First-principles data

When 211 MAX phase Zr2AlC is calculated with r2SCANh, the atomic volume is 17 Å³/atom. We ran r²SCAN on Hf15RhSi16 (Cm) and found that its atomic volume is 17 Å³/atom. When anti-K2NiF4-type Ba4Bi2O is calculated with HSE, the atomic volume is 37 Å³/atom. When BeZnGe2Sb4 (I-42m) is calculated with HSE, the atomic volume is 27 Å³/atom.